HSE06 ΔSCF on r2SCAN geometries predicts that the magnesium-vacancy pair (MgHf–VO) in monoclinic HfO₂ (P2₁/c, monoclinic) (charge -2, on the O site with 4 Hf at 2.14 to 2.25 Å, atom: Hf with 6 O at 2.07 to 2.22 Å, 2.1 Å from the defect) (remark: such values missed their lab check, which had only other elements; the frozen core may make Hf's shifts 10 to 20% too large) has a Hf 4f core-level shift relative to the perfect crystal of -1.23 eV.

PBEsol ΔSCF on HSE06 geometries gives a Hf atom (bonded to 6 O at 1.94 to 2.27 Å; 3.5 Å from the defect's centre; 1.2 Å into the amorphous HfO2 from the interface) at interstitial H (charge +1; 4.6 Å into the amorphous HfO2 from the interface) in a stack of amorphous HfO₂ film on amorphous SiO₂ (remark: atoms' shifts narrowly missed their lab check; one small model of the interface; the frozen core made Hf's shifts 21% too large in test molecules) an EB − ⟨EB⟩ for Hf 4f (average taken inside the amorphous HfO₂ without the defect) of 0.50 eV, a Hf 4f initial-state shift with respect to the average binding energy in the interior of the amorphous HfO₂ without the defect of 0.34 eV and a final-state relaxation component of the hafnium 4f photoemission shift from the average line inside the amorphous HfO₂ before the defect is introduced of 0.16 eV.